Mn$_{3}$Sn, (10-10) film, about 9 Å thick, with Ge for the outermost Sn by HSE06 hybrid DFT → theoretical energy band gap 0.00 eV
Na2HgF4 [C2/m], (001) surface, 10.2 Å film by HSE06 hybrid DFT → theoretical energy band gap 4.40 eV